Calculated properties

formula, space group, case, method, remark, result
CCl2I⁺ formation from gas-phase CFCl2I (e⁻ + CFCl2I → CCl2I⁺ + F + 2e⁻), -, -, PBE0-D3(BJ)//ωB97X-D3(BJ), -, thermochemical threshold Eth(0 K) 12.08 eV
Ru(0001)-(2×2) with 0.25 ML of O in hcp sites, -, "C atom (bonded to 2 H, and to 3 Ru of the surface) of intact adsorbed CH2, coverage 0.99 × 10¹⁴ cm⁻²", r2SCAN+rVV10, -, minimum C–H bond length 1.09 angstrom; maximum C–H bond length 1.20 angstrom; length of the shortest bond from carbon to surface ruthenium 2.03 angstrom; longest C–Ru bond length to the surface 2.19 angstrom; perpendicular height above the outermost heavy atom of the adsorbate-free substrate 0.3 angstrom
the reaction SiCl2* → SiCl* + Cl* on Co/Si-terminated CoSi(100) precovered with 10.2 O per nm², -, 1.17 nm² cell, harmonic transition-state theory on rev-vdW-DF2, "this method missed its lab check on clean surfaces' barriers; the surface itself rearranges; the layer rearranges into a lower form than its reference; an adsorbed state may be short-lived; the layer has a lower arrangement that the search missed; the saddle has no imaginary mode on a rigid slab; may include a further rebuilding of the surface; may be too fast, as any rise to the separated fragments isn't counted", "log10 of the site-normalized backward rate constant in s⁻¹ at unit coverages, 300 °C 6.3"
MoSi2, I4/mmm, "free-standing [110] nanowire (d = 1.65 nm), Mo24Si48 per period, 72 atoms in total", DFT-r2SCAN, not checked against measurements, energy per atom relative to the bulk crystal at 0 K 0.497 eV per atom; excess energy per unit nominal surface area at 0 K 2.45 J m⁻²
isolated Mo adatom on Cu(100) under 1.5% biaxial compressive strain, -, -, transition-state theory on r2SCAN+rVV10, not checked against measurements, adatom hop rate per path along the easy diffusion direction at 25 °C 480000 s⁻¹; adatom hop rate per path along the easy diffusion direction at 100 °C 1.1e+07 s⁻¹; adatom hop rate per path along the easy diffusion direction at 250 °C 3.8e+08 s⁻¹; adatom hop rate per path along the easy diffusion direction at 400 °C 2.7e+09 s⁻¹
"InGaZnO4 (amorphous, low density, 5.24 g/cm³)", -, "In atom (with a share of the trapped electrons; neighbours O at 2.13, 2.15 and 2.17 Å; nearest metal Zn at 2.71 Å; 2.02 Å from the defect) at an O vacancy holding one H (charge -1; as H on metal; the missing O was bonded to 2 In, 1 Ga and 1 Zn; nearest metals Zn at 1.8 Å, Ga at 1.9 Å, In at 2.0 Å, In at 2.6 Å and In at 3.8 Å)", LAK ΔSCF on r2SCAN geometries, "not checked against measurements; a learned potential made the glass; it may ionize in a larger cell; metals trap two of the electrons, and in HSE06 such forms are almost never as stable as charge +1; without the cell's charged background, about 0.2 eV higher per unit of positive charge", "EB(In 3d) − ⟨EB(In 3d, defect-free film)⟩ -0.75 eV"
α-AlF3(01-12) at its fivefold site, -, "reaction Al(NMe2)* + 2 F* → Al vacancy + AlF2(NMe2)(g) at a top Al atom (originally bonded to 5 F), 1.92 nm² cell", ωB97M-V//r2SCAN+rVV10, not checked against measurements; a state may be metastable, desorption energy (E_des) of the etch product 5.20 eV
an adlayer of Me-amd on Al/Ni-terminated NiAl(110), -, "1.64 nm² cell, Me-amd: N,N'-dimethylacetamidinate", rev-vdW-DF2, "not checked against measurements; the surface itself rearranges; at best metastable in rev-vdW-DF2; a forced packing, past saturation", "adsorbate formation energy, averaged over all adsorbates at 4.9/nm², with respect to CH4(g), NH3(g) and H2(g) 4.87 eV"
zinc-blende GaAs, F-43m, "Nb on Ga's site, neutral, 2 unpaired electrons", DFT-PBEsol, "from a small supercell, whose images affect the defect strongly", direction-independent on-site spring constant k of niobium 13.9 eV/Å²
In in place of one Cu atom 1.0 Å below the Al-terminated θ-CuAl2(001) surface, -, In relaxes off the site, rev-vdW-DF2, this method missed its lab check on pure metals, "substitution energy E_sub with InH3 gas minus 3/2 H2 as the In reservoir and solid Cu as the Cu reservoir -1.36 eV; solute segregation energy (zero at the corresponding site 3.5 Å deep, negative where this site is more stable) -1.15 eV"
CHOH adsorbed on Rh(111) precovered with 3.0 CH2CHCH2 per nm², -, 1.01 nm² cell, rev-vdW-DF2, this method missed its lab check on clean surfaces, "reaction energy to form it from the gases CH4, H2O and H2 1.31 eV; change in adsorption energy relative to the clean surface (positive = weaker binding) 0.11 eV"
gas-phase ion-pair formation e⁻ + InMe2(NH3) → InMe2⁻ + NH3⁺ + e⁻, -, -, r2SCAN-D4//ωB97X-D3(BJ), not checked against measurements, thermochemical threshold Eth(0 K) 9.29 eV
Si dangling bond backed by two C and one N near the nitrided SiO2/4H-SiC(11-20) interface, -, "0.6 Å into the 4H-SiC from interface 1, total charge 0, reaction: Si-H → bare Si + H in a nearby bond", r2SCAN + harmonic transition-state theory, one path at one site in one model; the bonds that change differ from those named; only H's modes are counted; no tunnelling; the same calculation in HSE06 missed its lab check, forward H/D kinetic isotope effect at 125 °C 1.8; forward H/D kinetic isotope effect at 400 °C 1.6; factor by which the reverse reaction is faster with hydrogen than with deuterium at 125 °C 2.4; factor by which the reverse reaction is faster with hydrogen than with deuterium at 400 °C 1.9
N2H4 adsorbed on N/Ti-terminated TiN(100), -, -, r2SCAN+rVV10//rev-vdW-DF2, the same calculation in rev-vdW-DF2 missed its lab check, binding energy to the surface (negative if bound) -1.19 eV; E_form using NH3 gas and H2 gas as references 0.86 eV
Au, Fm-3m, "freestanding 3.1-nm-thick (100)-oriented thin film, 15 monolayers, 300 K, transport along [011]", PBEsol + non-self-consistent spin-orbit coupling on rescaled r2SCAN geometries, not checked against measurements, width-normalised Sharvin conductance GSh/W 34.8 G₀/nm; ballistic conductance per unit cross-sectional area 0.881 ×10¹⁵ S/m²; ballistic conductance per unit area normalised by its bulk value 0.961; conductivity normalised by its bulk value at the same constant τ 0.910
"NiSi(010) (clean surface, Pnma indexing, b = shortest axis)", -, "surface Si atom (bonded to 4 Ni and Si, and to Br of the adsorbate; 0.1 Å above the adsorbate-free surface's top heavy atom) beside adsorbed atomic Br, coverage 0.89 × 10¹⁴ cm⁻²", r2SCAN+rVV10, "the thin slab distorts; the surface is metastable, as it has a lower form", minimum Si–Ni bond length 2.26 angstrom; maximum Si–Ni bond length 2.43 angstrom; d(Si–Si) 2.48 angstrom; substrate–adsorbate bond distance d(Si–Br) 2.27 angstrom